Calculated properties

Formula  Case  Functional  Remark  ε(0/-2) − E_VBM, Si [eV]  Energy from the 0/-2 defect level up to the conduction band minimum of silicon [eV]  E_t − E_v (0/-2), a-SiO2 [eV]  E_C − E_t (0/-2, a-SiO2) [eV]
interstitial O near the SiO2/Si(110) interface  site in a-SiO2 at 4.8 Å from interface no. 1, coordinated by 2 Si in the 0 state and by 2 Si in the -2 state  HSE06  one site in one model; the defect moves or rebonds away from this site; not converged with the cell's size; its depth differs with its charge; this method missed its lab check  0.08  1.05  3.67  3.80